tetragonal Pt3 V2 Zn1 (space group P4/mmm, #123), -1.5% uniaxial strain along [001] by r2SCAN meta-GGA (remark: without LO-TO splitting) → highest Γ-point phonon frequency 309 cm⁻¹
orthorhombic ScGe2 (scandium digermanide) (space group Cmcm, #63), +1% biaxial strain in the (001) plane by r2SCAN meta-GGA → volume 18.6 A^3/atom